First-principles data

Rb2CrF8 in C2/m, #12 by r2SCAN meta-GGA -> absolute energy difference between the majority- and minority-spin conduction band edges 0.78 eV